DFT results

1. zirconium titanium nickel arsenide Zr2TiNi4As4 in #6: r2SCAN n(As 4s) per atom summed over filled states 1.6, DOS-weighted average of E − E_F over occupied As 4s states -12.22 eV, n(As 4p) per atom summed over filled states 3.8, DOS-weighted average of E − E_F over occupied As 4p states -4.43 eV